First-principles data

| compound | symmetry | theory | remark | result |
|---|---|---|---|---|
| monoclinic ordered CaHf0.5Zr0.5Sb2 | P2/m, No. 10 | MACE-MPA-0 (machine-learned potential) | - | volume 28.1 Å3/atom |
| tetragonal Ag1 Li1 Si2 Sr1 | I-4m2, No. 119 | GGA-PBEsol | - | bulk resistivity × MFP, basal plane 17.59 10⁻¹⁶ Ω m²; ρλ along the c-axis 12.91 10⁻¹⁶ Ω m²; ν (Hill average) 0.217; longitudinal sound speed in the polycrystalline material 5.202 km/s; shear sound speed (polycrystalline) 3.128 km/s; Debye temperature from elastic constants 383.4 K |
| tetragonal Nb4 Ni1 Ru5 Ti2 | I4/mmm, No. 139 | GGA-PBEsol | doubtful: the cell and its end members may not have kept one structure | formation energy referenced to the P4/mmm phases of TiNb2Ru3 and TiNb2Ni3 -5.644 meV per atom |
| cubic La1 Pd1 Zn4 | F-43m, No. 216 | PET-MAD-S 1.6 (machine-learned potential) | - | volume 17.4 Å3/atom |